First-principles data

interstitial molecular O₂ in low-density amorphous InGaZnO₄ (ρ = 5.53 g/cm³) (at a void-edge site hosting molecular O₂ (S = 1) at q = 0, neither O coordinated to a metal) was studied in DFT-r2SCAN (remark: a learned potential made the glass; not checked against measurements, and a related check on crystals missed; one site in one model; includes a lasting rearrangement of the glass), where its effective electron–electron correlation energy U equals -0.10 eV.